Simulation summary

Calculations on a Ta dopant on a La site ($\mathrm{Ta_{La}}$) in pyrochlore La$_{2}$Sn$_{2}$O$_{7}$ (1/8 substitution) with r²SCAN+D3(BJ) (remark: doubtful: the moment doesn't fit the electron count, so bands are partly filled on this k-mesh) yield a theoretical largest E$_{g}$ near the Fermi energy of 3.370 eV and a theoretical energy gap between occupied and unoccupied states of 0.000 eV. In experiments on undoped La2Sn2O7 (pyrochlore, Fd-3m), the band gap is 4.3 eV. With r²SCAN+rVV10, we obtain for a Sb dopant on a Te site ($\mathrm{Sb_{Te}}$) in a sheet of ordered Hf$_{0.5}$Zr$_{0.5}$STe (8.33% Sb doping) (remark: doubtful) a vacuum work function of 5.41 eV. Calculations on neutral Na on the Sn site ($\mathrm{Na_{Sn}}$) in cubic Na$_{10}$SrSn$_{12}$ (space group I$\bar{4}$3m, No. 217) (46 atoms per supercell) with r²SCAN yield a cell spin magnetic moment of 1 Bohr magnetons. Calculations on a (11$\bar{2}$0)-oriented hexagonal ZrNiCuAl surface (space group P$\bar{6}$m2, No. 187) (8.3 Å thin film) with r²SCAN yield a surface energy per unit area of 2.07 J/m^2. Calculations on Sr2PdAuIn4 (space group Amm2) with GGA-PBEsol yield a lowest zone-centre optic mode frequency (negative when imaginary) of 63.30 1/cm. Calculations on a (10$\bar{1}$1)-oriented trigonal Cu$_{4}$Al surface (space group P$\bar{3}$m1, No. 164) (9.0 Å thin film) with r²SCAN yield a vacuum work function of 4.48 eV. Calculations on triclinic Hf$_{2}$Zr$_{16}$Zn$_{3}$N$_{3}$ (space group P1, No. 1) (middle pair) with HSE yield a density of states within about 0.4 eV of the Fermi energy of 0.596 states/eV per atom. Calculations on a thin film exposing the (100) face of Pt$_{2}$Pd$_{2}$Sn (~9 Å slab cut parallel to {100} of the tetragonal parent structure, with Cu occupying the outermost Pd sites) with HSE yield a vacuum work function of 4.77 eV. Calculations on monoclinic MnWB$_{4}$ (space group P2$_{1}$/m, No. 11) with r²SCAN-L yield a net magnetic moment μ of 0.33 μ_B/atom. Calculations on a neutral Ta vacancy in TaW2Mo (space group Fm-3m) (32-atom cell) with HSE yield a density of states within about 0.4 eV of the Fermi energy of 0.457 states/eV per atom. With GGA-PBEsol, we obtain for an As dopant on a S site ($\mathrm{As_{S}}$) (next to 2 Mo and 1 W) in orthorhombic W$_{2}$TiMoS$_{8}$ (space group Pmm2, No. 25) (1/32 substitution) (remark: doubtful: it includes the strain energy of another functional's geometry) a substitutional energy of 2.11 eV. With r²SCAN, we obtain for a Cd dopant on an Ag site ($\mathrm{Cd_{Ag}}$) (site 2 of 2) in tetragonal MgAg$_{2}$AsS$_{4}$ (space group I$\bar{4}$, No. 82) (1/8 substitution) a substitutional energy of -1.22 eV. Calculations on orthorhombic Ni$_{3}$GeSe$_{4}$ (space group Amm2, No. 38) with HSE12 yield a density of states within about 0.4 eV of the Fermi energy of 0.476 states/eV per atom. With SOGGA, we obtain for CdZn4S5 (space group Imm2) (remark: doubtful: it includes the strain energy of another functional's geometry) a formation energy of -0.72 eV/atom. With r²SCAN, we obtain for PdAgSb4 (space group P4/mmm) a bulk modulus B of 77 GPa. Calculations on a neutral Pd-on-V antisite in V3Pd4 (space group P6/mmm) (28-atom cell) with GGA-PBEsol yield a density of states within about 0.4 eV of the Fermi energy of 0.865 states/eV per atom.